{"compound": "orthorhombic SrBaGe3", "space_group": "Cmcm", "system": "(1 0 0) face, film thickness 9.7 Å", "method": "r2SCAN", "mean nearest-neighbour distance [Å]": 2.832, "film thickness (nucleus to nucleus) [Å]": 8.482, "separation of the closest pair of atoms [Å]": 2.430}